Calculated properties

substitutional Pd at a top-layer Si site of the Si-terminated tetragonal WSi₂(112) surface was studied in rev-vdW-DF2 (remark: this method missed its lab check on pure metals; metastable, as the impurity lies lower away from the site), where its substitutional energy of Pd at the Si site (μ_Pd and μ_Si from the pure solids) equals 0.19 eV and its impurity segregation energy, E(this site) − E(same site type 4.4 Å deep) equals -1.74 eV.
Within r²SCAN ΔSCF on r²SCAN+rVV10 geometries, a surface Ti atom (bonded to 8 Si, and to F of the adsorbate; level with the adsorbate-free surface's top heavy atom) beside intact adsorbed octafluorocyclobutane on bare, unpassivated (001) surface of the C54 polymorph of TiSi₂ (surface concentration Γ = 0.64 nm⁻²) (remark: its lab check passed, but had no case like this; the thin slab distorts; the surface is metastable, as it has a lower form; at best metastable, as a reacted form is lower) is found to have a Ti 2p3/2 core-level shift with respect to the substrate line of 0.49 eV, a Ti 2p3/2 BE shift from the substrate line (initial-state part only) of 0.87 eV and a screening component of the substrate-referenced titanium 2p3/2 binding-energy shift of -0.38 eV.
Within PBEsol on rescaled r²SCAN geometries, an excess boron atom in a-Ti₃₅Al₁₅N₅₀ (single-cell result, rate-determining transition state of the easiest path percolating through the periodic cell, local environment N 1.36, Ti 2.14, Ti 2.21, Ti 2.40 Å, without zero-point energy) (remark: not checked against measurements; the glass itself settled at a site, which makes this unsure; the glass itself settled at a saddle, which makes this unsure; a most stable site has a host atom moved to another place, and a lower one may have been missed; for H in metallic glasses such barriers are mostly above the measured ones; a learned potential made the glass) is found to have a diffusion activation energy of 3.80 eV.
an isolated Al adatom on Al(111) with 0.25 ML of Mo substituted into the surface layer was studied in transition-state theory on RPBE with PBEsol's prefactor (remark: not checked against measurements; the added element's arrangement is assumed; the prefactor is assumed, and may be tenfold off), where its exchange rate per path with a surface atom at 25 °C equals 6.3e+10 s⁻¹ and its exchange rate per path with a surface atom at 100 °C equals 1.4e+11 s⁻¹.
Within RPBE + transition-state theory with a kT/h prefactor, a Si₂Ge-back-bonded Ge dangling bond near the interface of SiO₂ with strain-free Si₀.₅Ge₀.₅(001) (1.4 Å into the Si0.5Ge0.5 from interface 1, total charge 0, reaction: Ge-H + H2O → Ge-OH + H2) (remark: one path at one site in one model; not checked against measurements) is found to have a log₁₀ of the forward reaction rate (s⁻¹) including zero-point energy at 125 °C of -1.2, a log₁₀ of the forward reaction rate (s⁻¹) including zero-point energy at 400 °C of 4.8, a log10 of the backward rate constant in s⁻¹, including ZPE correction, at 125 °C of 2.0 and a log10 of the backward rate constant in s⁻¹, including ZPE correction, at 400 °C of 6.7.
Within RPBE-D3//r²SCAN+rVV10, BCl₃ adsorbed on graphite(0001) (molecular adsorption, coverage 0.77 nm⁻²) (remark: not checked against measurements) is found to have an adsorption energy (negative if bound) of -0.37 eV.
Within LAK on r²SCAN geometries, an In atom (bonded to 6 O at 2.11 to 2.35 Å) in amorphous In-Ga-Zn oxide (In:Ga:Zn = 3:1:1) (defect-free, quenched sample 7) (remark: such values missed their lab check, which had only other elements; a learned potential made the glass) is found to have a quadrupole coupling constant C_Q of ¹¹⁵In of -133 MHz.
H abstraction from adsorbed BH₂OC(CH₃)(CHC(CH₃)(O)), giving BHOC(CH₃)(CHC(CH₃)(O))* + H*, on Rh(100) was studied in rev-vdW-DF2 (remark: this method missed its lab check; a lower, chelated state may have been missed), where its transition-state energy relative to the adsorbed reactant equals 0.26 eV.
the third intermediate in the aqueous cleavage of the Si-O bond of SiF3-OAl(OH)2(H2O) (a cluster model of a silicate of Al) by HF (3 further explicit waters, etchant at 1 mol/L, associative path; at this point: adduct) was studied in B3LYP-D4/C-PCM, where its r(Si–O_leaving) equals 1.801 Å.
Within PBEsol, the band of the symmetric Ir-O stretch of OH bonded to two Ir (one mode per cell) at the reacting site before the step OH* → O* + H* (earlier: OH is adsorbed alone) on bare Ir(111) (1.0 nm² cell) is found to have a ⟨d⟩ of the stretching bonds of 2.132 Å.
Y on La's site next to Y on La's site in hexagonal La2O3 [P-3m1] (charge +1, spin 1/2, about Cs symmetry, nucleus: La with 7 O at 2.35 to 2.74 Å, 4.76 Å from the atom with the most spin) was studied in DD-PBE0 on HSE06 geometries, where its Voronoi spin population of the atom equals 0.003 electrons.
N on O's site next to interstitial Cu in monoclinic HfO2 [P21/c] (charge +1, spin 1/2, on the O site with 3 Hf at a mean 2.08 Å, about C1 symmetry, nucleus: Hf with 7 O at 2.04 to 2.23 Å and 1 Cu at 2.54 Å, 2.54 Å from the atom with the most spin) was studied in DD-PBE0 on HSE06 geometries, where its Voronoi spin population of the atom equals -0.005 electrons.
gaseous RuF(CO)4 (name: tetracarbonylfluororuthenium) was studied in binary-encounter-Bethe (BEB) theory on G0W0 levels//ωB97X-D3(BJ) (remark: not checked against measurements), where its total electron impact ionisation cross-section at 8 eV equals 0.00926 Å², its total electron impact ionisation cross-section at 10 eV equals 0.175 Å², its total electron impact ionisation cross-section at 12 eV equals 0.731 Å², its total electron impact ionisation cross-section at 15 eV equals 1.92 Å², its total electron impact ionisation cross-section at 20 eV equals 4.87 Å² and its total electron impact ionisation cross-section at 30 eV equals 10.6 Å².
Within HSE06-D3(BJ)//r²SCAN+rVV10, the etch step (*Ge)GeH2Cl + H(g) → *Ge• + GeH3Cl(g) (H• breaking the last Ge-Ge back bond) on Ge(111), with one H on each top Ge atom (1.25 nm² cell) (remark: this method missed its lab check on barriers; semilocal DFT tends to lower or remove radicals' barriers) is found to have an activation energy from the adsorbed state of 0.18 eV, a transition-state energy relative to the separated reactants of 0.17 eV, a barrier for the reverse step, starting from the adsorbed products of 1.28 eV and a max_(i<j) (Ej − Ei) along the reaction path, including desorption of 0.40 eV.
An O atom (in CH3O; bonded to C, and to 3 Ru of the surface) of the adsorbed product of the step MeOH → OMe* + H* (MeOH dissociates at a bond to H) on (2×2)-O_hcp/Ru(0001) at θ_O = 0.25 (surface concentration Γ = 0.99 nm⁻²) was studied in RPBE ΔSCF on r²SCAN+rVV10 geometries (remark: the product may have lower forms), where its O 1s core-level binding energy relative to EF (calibrated against one experimental peak) equals 531.44 eV.
Gallium-site tungsten in zinc-blende GaAs (charge +1, spin 1, about Td symmetry, nucleus: As with 4 Ga at 2.45 to 2.46 Å, 6.18 Å from the atom with the most spin, mean of 12 alike) was studied in r²SCAN on HSE06 geometries (remark: the isotropic part lacks core polarization; in a test radical the isotropic part was over 25% off the all-electron value), where its ⁷⁵As isotropic hyperfine coupling constant a_iso equals 3.38 MHz and its ⁷⁵As anisotropic hyperfine constant b (A∥ = a + 2b) equals 0.48 MHz.
Within r²SCAN molecular dynamics, the recoil ejection of Cl from the surface of initially bare cubic TaN(100), then modified (added Cl: 2.6 per nm²) (4.657 eV Cl recoil perpendicular to and away from the surface, outermost site, 1 Cl–Ta surface bond, cell area 0.77 nm², 0 K, one run) (remark: the fragment may still share charge with the slab where its flight was stopped) is found to have a vertical rise Δz of Cl at 10.4 fs of 0.51 Å, a vertical rise Δz of Cl at 22.91 fs of 1.04 Å, a vertical rise Δz of Cl at 37.71 fs of 1.57 Å, a vertical rise Δz of Cl at 51.62 fs of 2.01 Å and a vertical rise Δz of Cl at 71.27 fs of 2.56 Å.
An O atom (bonded to 3 Ga; to 4 Ga without the defect; 3.64 Å from the defect) at an O vacancy holding one H (charge +1; as H on metal; the missing O was bonded to 1 In and 2 Ga; nearest metals Ga at 1.7 Å, In at 2.2 Å, Ga at 2.8 Å, Ga at 3.0 Å and Ga at 3.3 Å) in indium gallium oxide (amorphous, 1 In per 5 Ga) was studied in HSE06 on r²SCAN geometries (remark: such values missed their lab check; a learned potential made the glass; includes a lasting rearrangement of the glass), where its ¹⁷O QCC (C_Q) equals 4.38 MHz.
The band of the O-H stretch of hydrogen-bonded OH bonded to two Al (one mode per cell) at the reacting site after the step O-H* + O-Hf(OH)3* → (O)2Hf(OH)2* + H2O (earlier: HfCl4 binds at O-H and loses Cl as HCl, then H2O replaces the grafted group's Cl with OH, releasing HCl (three times)) on hydroxylated α-Al₂O₃(0001) (15.3 bridging OH/nm²) (A_cell = 1.4 nm²) was studied in rev-vdW-DF2 (remark: such values missed their lab check in r2SCAN+rVV10; the product may have lower forms), where its harmonic vibrational frequency equals 3359 cm-1.
Within DD-PBE0 on r²SCAN geometries, an Li atom inserted into amorphous TiSi₂O₆ (charge q = +1, average of all cells) (remark: not checked against measurements; a learned potential made the glass) is found to have a barrier for 10 Å migration out of its deepest site of 0.84 eV.
An ordered monolayer of the thiol C11H25NS (R-SH → RS* + ½ H2, R = 11-aminoundecyl) on adsorbate-free TiN(100) (2-molecule cell, 4.48 molecules/nm²) was studied in rev-vdW-DF2, where its number of gauche defects in the chains equals 0 per cell, its mean number of adsorbate–substrate bonds equals 1.5 per molecule and its mean S_ads–Ti_surf bond length equals 2.55 Å.
Within HSE06, Zn₀.₆₇Mg₀.₃₃O (wurtzite), Sc content 12.5% of cation sites, compensating cation vacancies 6.25% of cation sites (σ = 0, single SQS configuration, Zn₂₃Mg₁₆Sc₆O₄₈) (remark: this method missed its lab check) is found to have a calculated VBM–CBM gap (counting any defect levels) of 3.0 eV.
gaseous Ni(vtms)(CO)3 (name: tricarbonyl(vinyltrimethylsilane)nickel) was studied in G0W0@ωB97X-D3(BJ)//ωB97X-D3(BJ) (remark: not checked against measurements), where its binding energy of occupied level 13, counted from the highest, with levels of like energy grouped equals 15.2 eV, its binding energy of occupied level 14, counted from the highest, with levels of like energy grouped equals 15.8 eV, its binding energy of occupied level 15, counted from the highest, with levels of like energy grouped equals 15.8 eV, its binding energy of occupied level 16, counted from the highest, with levels of like energy grouped equals 16.2 eV, its binding energy of occupied level 17, counted from the highest, with levels of like energy grouped equals 16.4 eV and its binding energy of occupied level 18, counted from the highest, with levels of like energy grouped equals 18.8 eV.
Within a mean-field microkinetic model on optB88-vdW//rev-vdW-DF2 (worse than guessing on published processes), thermal ALD of TaSi2 on Si-terminated TaSi2(10-12) from Ta(N(CH3)2)5, then Si2H6 (doses: 10 Pa for 2 s then 100 Pa for 10 s, with 5 s purges) (remark: this model missed its lab check; the model has no sink for the precursor's carbon, so any that stays limits growth; saturation is unsure, as dense layers rebuild the surface; no growth of TaSi2, with solid Si3N4 favoured; that may be false, as this functional puts deposition too far uphill) is found to have a net number of Si atoms deposited per unit area per cycle at 100 °C of 0.00 atoms/nm² and a net number of Ta atoms deposited per unit area per cycle at 100 °C of 0.00 atoms/nm².
Within r²SCAN, interstitial H in amorphous In-Ga-Mg oxide (In:Ga:Mg = 1:1:1) (remark: a learned potential made the glass; not checked against measurements; some of its traps are shallow in r2SCAN, and may ionise in a larger cell) is found to have a standard deviation across sites of the energy of a hydroxyl next to two trapped electrons relative to the hydride in charge state -1 of 0.38 eV.
Li/Sc co-substituted wurtzite ZnO with cation-site fractions of 8.33% Li and 8.33% Sc (stress-free, single Zn₄₀Li₄Sc₄O₄₈ special quasirandom structure, collective polarization reversal through the hexagonal-BN-like intermediate) was studied in LDA (remark: the same calculation in r2SCAN+rVV10 missed its lab check; real films switch at far lower fields), where its intrinsic coercive field from the maximum slope of the switching path, forward equals 10.8 MV/cm and its backward intrinsic coercive field (maximum-slope estimate from the switching path) equals 9.8 MV/cm.
an In monomer on Fe(100) was studied in transition-state theory on r²SCAN+rVV10 with RPBE's prefactor (remark: this method missed its lab check on barriers), where its jump rate per path along the easiest diffusion direction at 25 °C equals 3400 s⁻¹, its jump rate per path along the easiest diffusion direction at 100 °C equals 210000 s⁻¹, its jump rate per path along the easiest diffusion direction at 250 °C equals 2.3e+07 s⁻¹ and its jump rate per path along the easiest diffusion direction at 400 °C equals 3.1e+08 s⁻¹.
AlH3(N(CH3)3) adsorbed on Al-terminated RuAl(100) precovered with 1.9 chd per nm² (1.61 nm² cell, chd: 1,3-cyclohexadiene) was studied in rev-vdW-DF2 (remark: this method missed its lab check on clean surfaces; the clean surface's cell may differ in width), where its change in adsorbate binding energy from the clean surface (positive = weakened, negative = strengthened) equals -0.18 eV.
An O atom (of a hydroxyl; neighbours Ga at 1.89 Å (which has 4 O), Ga at 2.15 Å (5 O); H at 0.999 Å; 1.0 Å from the defect) at interstitial H (charge +1; as a hydroxyl; nearest metals Ga at 2.4 Å, Zn at 2.6 Å, Zn at 2.6 Å, Ga at 2.6 Å and Zn at 2.7 Å) in amorphous Ga-Zn oxide (Ga:Zn = 1:1) (1 eV broadening, energy scale calibrated to ZnO's measured peak) was studied in r²SCAN with a full core hole (remark: such values missed their lab check; a learned potential made the glass), where its oxygen K-edge XAS onset (0.25 Mb cross-section threshold) equals 533.19 eV, its spectral centroid Ec of the oxygen K-edge absorption in the range 528 to 548 eV equals 539.58 eV, its position of the 1st of 2 absorption peaks at the O K edge equals 536.1 eV and its O K-edge photoabsorption peak location (no. 2 of 2) equals 540.1 eV.
Within HSE06 on r²SCAN geometries, an O atom (bonded to 2 In and 1 Ga; 2.74 Å from the defect) at interstitial H (charge +1; as a hydroxyl; nearest metals Zn at 2.4 Å, Ga at 2.5 Å, Zn at 2.5 Å, In at 2.9 Å and In at 3.1 Å) in amorphous In-Ga-Zn oxide (In:Ga:Zn = 3:2:1) (remark: such values missed their lab check; a learned potential made the glass) is found to have a ¹⁷O QCC (C_Q) of 4.58 MHz.
The reaction O-GaCl2* + H2O → O-GaCl(OH)* + HCl (co-reactant's ligand exchange; following O-H* + GaCl3 → O-GaCl2* + HCl; the grafted Ga is bonded to one O and one OH of the surface) on hydroxylated bixbyite In₂O₃(111), OH_br density = 3.4 nm⁻² (br = bridging) (lateral cell area of 1.78 nm²) was studied in rev-vdW-DF2//r²SCAN+rVV10 (remark: not checked against measurements), where its energy of adsorption before reaction, with negative values for bound states equals -0.95 eV, its reaction energy ΔE, separated reactants → separated products equals 0.59 eV, its E(adsorbed products) − E(separated reactants), before desorption equals 0.17 eV and its desorption energy of the gas-phase product equals 0.43 eV.
A vacancy on the oxygen sublattice next to silicon-site aluminum in tetragonal HfSiO₄ [I4₁/amd, No. 141] (lowest-energy configuration for each charge state) was studied in r²SCAN (remark: not checked against measurements), where its lowest diagonal component of the elastic dipole tensor in its principal axes, for charge state +1 and a Fermi level at the valence band edge (positive if it swells the crystal) equals -2.3 eV, its elastic dipole tensor, middle principal component, q = +1, EF at VBM, positive if the defect expands the lattice equals 2.9 eV and its most positive principal value of the elastic dipole tensor for charge state +1, Fermi level pinned at the VBM (positive for an expansive defect) equals 13.6 eV.